| formula | system | method | remark | quadrupole coupling C_Q of ⁷¹Ga [MHz] |
|---|---|---|---|---|
| amorphous InGaZnO4 (cooled at 270 K/ps) | Ga atom (bonded to 4 O at 1.87 to 1.93 Å), defect-free, quenched sample 8 | r2SCAN with semicore states | such values missed their lab check; a learned potential made the glass | -26.0 |